DFT results

Formula & Space group & Functional & Remark & Result \\
\hline
AgCr4SnSe8 & F-43m & r2SCAN & - & upper limit of the phonon spectrum 277 cm^-1; average phonon wavenumber 161 cm^-1; Debye temperature from the first moment of the phonon density of states 309 K; width of the largest phonon bandgap 8 cm^-1; vibrational energy at 0 K 30.0 meV atom⁻¹; heat capacity per unit mass at constant volume and 298 K 0.309 J/g·K \\
SrMg3Si2 & C2/m & r2SCAN & - & upper limit of the phonon spectrum 367 cm^-1; average phonon wavenumber 197 cm^-1; Debye temperature from the first moment of the phonon density of states 379 K; width of the largest phonon bandgap 22 cm^-1; vibrational energy at 0 K 36.7 meV atom⁻¹; heat capacity per unit mass at constant volume and 298 K 0.635 J/g·K \\
CaY2ZrN4 & P2/m & r2SCAN & has imaginary modes; may be too low, without LO-TO splitting & upper limit of the phonon spectrum 629 cm^-1 \\
AuF2 & Cmce & r2SCAN+rVV10 & - & upper limit of the phonon spectrum 510 cm^-1; maximum ω_LO(Γ) 510 cm^-1; average phonon wavenumber 206 cm^-1; Debye temperature from the first moment of the phonon density of states 395 K; width of the largest phonon bandgap 0 cm^-1; vibrational energy at 0 K 38.3 meV atom⁻¹ \\